{"compound": "V6PdGa", "space_group": "Pm-3, cubic", "method": "DFT-r2SCAN", "electronic DOS at the Fermi energy [per eV per atom]": 1.02}
{"compound": "VMoB3", "space_group": "Cmcm, orthorhombic", "method": "DFT-r2SCAN", "electronic DOS at the Fermi energy [per eV per atom]": 0.34}
{"compound": "Sr6Ag3Fe5O10Se4", "space_group": "C222, orthorhombic", "method": "DFT-r2SCAN", "electronic DOS at the Fermi energy [per eV per atom]": 0.31}
{"compound": "BiCrBO5", "space_group": "C2/c, monoclinic", "method": "r2SCAN+U", "electronic DOS at the Fermi energy [per eV per atom]": 0.17}
{"compound": "La3Pd4Zn4", "space_group": "C2/m, monoclinic", "method": "DFT-r2SCAN", "electronic DOS at the Fermi energy [per eV per atom]": 0.60}
{"compound": "HfTaAlC", "space_group": "P-6m2, hexagonal", "method": "DFT-r2SCAN", "electronic DOS at the Fermi energy [per eV per atom]": 0.33}
{"compound": "Sr11Zn4In9", "space_group": "Cmmm, orthorhombic", "method": "DFT-r2SCAN", "electronic DOS at the Fermi energy [per eV per atom]": 0.48}
{"compound": "CaYIn4O8", "space_group": "R3m", "method": "DFT-r2SCAN", "electronic DOS at the Fermi energy [per eV per atom]": 0.11}
{"compound": "La6Co13Tl", "space_group": "I4/mcm, tetragonal", "method": "DFT-r2SCAN", "electronic DOS at the Fermi energy [per eV per atom]": 0.68}
{"compound": "CaPdAuSi2", "space_group": "I-4m2, tetragonal", "method": "DFT-r2SCAN", "electronic DOS at the Fermi energy [per eV per atom]": 0.39}
{"compound": "Ca3Al2Si2", "space_group": "Immm, orthorhombic", "method": "DFT-r2SCAN", "electronic DOS at the Fermi energy [per eV per atom]": 0.24}
{"compound": "MgPtAuZn", "space_group": "F-43m, cubic", "method": "DFT-r2SCAN", "electronic DOS at the Fermi energy [per eV per atom]": 0.29}
{"compound": "Mg3Ru2IrSn3", "space_group": "P-62m, hexagonal", "method": "DFT-r2SCAN", "electronic DOS at the Fermi energy [per eV per atom]": 0.44}
{"compound": "La2Pt4As3P", "space_group": "P-4m2", "method": "DFT-r2SCAN", "electronic DOS at the Fermi energy [per eV per atom]": 0.27}
{"compound": "Zr3Cu", "space_group": "Cmcm, orthorhombic", "method": "DFT-r2SCAN", "electronic DOS at the Fermi energy [per eV per atom]": 1.11}
{"compound": "AgGa4", "space_group": "Cmcm", "method": "DFT-r2SCAN", "electronic DOS at the Fermi energy [per eV per atom]": 0.29}
{"compound": "Mn2FeInC", "space_group": "P4/mmm, tetragonal", "method": "DFT-r2SCAN", "electronic DOS at the Fermi energy [per eV per atom]": 0.22}
{"compound": "Li3V2F8", "space_group": "P21/c", "method": "r2SCAN+U", "electronic DOS at the Fermi energy [per eV per atom]": 0.32}
{"compound": "NbNi12Sb3", "space_group": "P4/mmm", "method": "DFT-r2SCAN", "electronic DOS at the Fermi energy [per eV per atom]": 0.63}
{"compound": "Y5Mg4Al", "space_group": "P4/mmm, tetragonal", "method": "DFT-r2SCAN", "electronic DOS at the Fermi energy [per eV per atom]": 0.69}
{"compound": "Ni2GeSe3", "space_group": "Imm2, orthorhombic", "method": "DFT-r2SCAN", "electronic DOS at the Fermi energy [per eV per atom]": 0.59}
{"compound": "Zr2Zn", "space_group": "I4/mmm, tetragonal", "method": "DFT-r2SCAN", "electronic DOS at the Fermi energy [per eV per atom]": 0.94}
{"compound": "CaRh3Si2", "space_group": "Imma", "method": "DFT-r2SCAN", "electronic DOS at the Fermi energy [per eV per atom]": 0.34}
{"compound": "Sc5RuRh4", "space_group": "P4/mmm", "method": "DFT-r2SCAN", "electronic DOS at the Fermi energy [per eV per atom]": 0.27}